| formula | symmetry | functional | result |
|---|---|---|---|
| Mg4ZnSe5 | I4/m | DFT-PBEsol | elastic constant C33 127.1 GPa; elastic constant C44 43.14 GPa; Poisson's ratio (Hill average) 0.234; longitudinal speed of sound in a polycrystal 5.189 km/s; transverse speed of sound in a polycrystal 3.056 km/s; elastic Debye temperature 372.3 K |
| Ca2Ir3As | R-3m | DFT-HSE06 | elastic constant C33 267.4 GPa; elastic constant C44 40.34 GPa; Poisson's ratio (Hill average) 0.321; longitudinal speed of sound in a polycrystal 4.584 km/s; transverse speed of sound in a polycrystal 2.355 km/s; elastic Debye temperature 302.1 K |
| LaZn2P2 | I4/mmm | DFT-PBEsol | elastic constant C33 143.5 GPa; elastic constant C44 30.58 GPa; Drude plasma energy (mean over directions) 3.655 eV; Drude plasma energy (in the basal plane) 3.373 eV; Drude plasma energy (along c) 4.161 eV; resistivity times mean free path, ρλ (mean over directions) 21.51 10⁻¹⁶ Ω m² |
| RbCsMgBr2Cl2 | I4mm | DFT-PBEsol | elastic constant C33 32.33 GPa; elastic constant C44 4.31 GPa; highest zone-centre vibration of the computed cell 237.2 cm⁻¹; energy of mixing from RbCsMgCl4 and RbCsMgBr4 in the I4mm structure -18.09 meV/atom; Poisson's ratio (Hill average) 0.301; longitudinal speed of sound in a polycrystal 2.951 km/s |
| Cd3SnSeTe3 | P4/mmm | DFT-PBEsol | elastic constant C33 113.6 GPa; elastic constant C44 20.14 GPa; Poisson's ratio (Hill average) 0.310; longitudinal speed of sound in a polycrystal 3.510 km/s; transverse speed of sound in a polycrystal 1.842 km/s; elastic Debye temperature 204.9 K |
| Sr3CaCl8 | I4/mmm | HSE12s | elastic constant C33 77.01 GPa; elastic constant C44 8.35 GPa; Poisson's ratio (Hill average) 0.337; longitudinal speed of sound in a polycrystal 4.382 km/s; transverse speed of sound in a polycrystal 2.172 km/s; elastic Debye temperature 240.2 K |
| In2Al2NSb3 | P-4m2 | DFT-PBEsol | elastic constant C33 76.94 GPa; elastic constant C44 27.12 GPa; Poisson's ratio (Hill average) 0.343; Vickers hardness (empirical estimate) 3.178 GPa; longitudinal speed of sound in a polycrystal 4.100 km/s; transverse speed of sound in a polycrystal 2.003 km/s |
| SrCa3Zn6Ga2 | R3m | DFT-PBEsol | elastic constant C33 96.21 GPa; elastic constant C44 34.09 GPa; Poisson's ratio (Hill average) 0.233; longitudinal speed of sound in a polycrystal 4.356 km/s; transverse speed of sound in a polycrystal 2.571 km/s; elastic Debye temperature 313.5 K |
| CaV2Ga4 | I4/mmm | DFT-PBEsol | elastic constant C33 207.4 GPa; elastic constant C44 82.34 GPa; Poisson's ratio (Hill average) 0.221; longitudinal speed of sound in a polycrystal 5.837 km/s; transverse speed of sound in a polycrystal 3.491 km/s; elastic Debye temperature 457.4 K |
| KLi2As | R3m | DFT-PBEsol | elastic constant C33 41.63 GPa; elastic constant C44 2.71 GPa; Poisson's ratio (Hill average) 0.267 |
| V3C2 | R-3c | DFT-HSE06 | elastic constant C33 517.3 GPa; elastic constant C44 143.7 GPa; Poisson's ratio (Hill average) 0.305; longitudinal speed of sound in a polycrystal 8.910 km/s; transverse speed of sound in a polycrystal 4.718 km/s; elastic Debye temperature 730.6 K |
| Ti6Si2As | P-62m | DFT-PBEsol | elastic constant C33 207.2 GPa; elastic constant C44 97.75 GPa; Poisson's ratio (Hill average) 0.265; longitudinal speed of sound in a polycrystal 7.250 km/s; transverse speed of sound in a polycrystal 4.097 km/s; elastic Debye temperature 545.4 K |
| ZnInAlSe4 | I-4 | DFT-PBEsol | elastic constant C33 54.33 GPa; elastic constant C44 31.27 GPa; highest zone-centre vibration of the computed cell 359.0 cm⁻¹; Poisson's ratio (Hill average) 0.262; longitudinal speed of sound in a polycrystal 3.655 km/s; transverse speed of sound in a polycrystal 2.077 km/s |
| Sc6Sn2O | P-3m1 | DFT-PBEsol | elastic constant C33 161.1 GPa; elastic constant C44 55.35 GPa; Poisson's ratio (Hill average) 0.247; longitudinal speed of sound in a polycrystal 5.627 km/s; transverse speed of sound in a polycrystal 3.260 km/s; elastic Debye temperature 402.2 K |
| SnGeSc2S5 | R3m | rVV10 | elastic constant C33 25.29 GPa; elastic constant C44 12.53 GPa; Poisson's ratio (Hill average) 0.261 |
| Sc4TiO4 | I4/m | DFT-PBEsol | elastic constant C33 279.8 GPa; elastic constant C44 87.39 GPa; Poisson's ratio (Hill average) 0.282; longitudinal speed of sound in a polycrystal 7.906 km/s; transverse speed of sound in a polycrystal 4.353 km/s; elastic Debye temperature 637.4 K |